Computed values

- InF3(01-12), reaction In* + F* + Hacnac(g) → In(acnac)* + HF(g) (acnac = 4-iminopent-2-en-2-olate) at a top In atom (originally bonded to 6 F), 1.17 nm² cell: r2SCAN+rVV10 (remark: not checked against measurements) reaction energy of the ligand's uptake -0.46 eV
- FeCl2(10-14) surface, reaction Fe(NH3)* + NH3(g) → Fe(NH3)2* at a top Fe atom (originally bonded to 5 Cl), periodic surface cell, 1.50 nm² in area: HSE06-D3(BJ)//r2SCAN+rVV10 (remark: not checked against measurements) reaction energy of the ligand's uptake -0.71 eV
- hexacoordinate site on the (100) face of ScF3, reaction Sc* + F* + HI(g) → ScI* + HF(g) at a top Sc atom (originally bonded to 6 F), periodic surface cell, 1.62 nm² in area: rev-vdW-DF2//r2SCAN+rVV10 (remark: not checked against measurements) reaction energy of the ligand's uptake 0.30 eV
- ZrF4 in amorphous form, reaction Zr(CH3)3* + F* + CH4(g) → Zr(CH3)4* + HF(g) at a top Zr atom (originally bonded to 6 F), periodic surface cell, 1.39 nm² in area: r2SCAN+rVV10 (remark: not checked against measurements; one site of one small amorphous model) reaction energy of the ligand's uptake 3.81 eV
- CuCl(110) surface, reaction Cu* + Cl* + Hacnac(g) → Cu(acnac)* + HCl(g) (acnac = 4-iminopent-2-en-2-olate) at a top Cu atom (originally bonded to 3 Cl), periodic surface cell, 1.60 nm² in area: rev-vdW-DF2//r2SCAN+rVV10 (remark: not checked against measurements; the whole slab distorted, so it may not be the real surface) reaction energy of the ligand's uptake 0.43 eV
- amorphous GaF3, reaction Ga(PMe3)* + PMe3(g) → Ga(PMe3)2* at a top Ga atom (originally bonded to 5 F), 1.39 nm² cell: HSE06-D3(BJ)//r2SCAN+rVV10 (remark: not checked against measurements; a state may be metastable; one site of one small amorphous model) reaction energy of the ligand's uptake -1.71 eV
- amorphous HfOF2, reaction HfI3* + F* + HI(g) → HfI4* + HF(g) at a top Hf atom (originally bonded to 6 F), 1.39 nm² cell: r2SCAN+rVV10 (remark: not checked against measurements; a state may be metastable; one site of one small amorphous model) reaction energy of the ligand's uptake 0.78 eV
- fluorinated (111)-oriented slab of bixbyite In2O3 with 3.4 × 10¹⁴ fluorine atoms per cm², reaction In(OCH3)* + F* + Si(CH3)3(OCH3)(g) → In(OCH3)2* + SiF(CH3)3(g) at a top In atom (originally bonded to 3 O and 3 F), periodic surface cell, 1.78 nm² in area: RPBE//r2SCAN+rVV10 (remark: not checked against measurements) reaction energy of the ligand's uptake -0.22 eV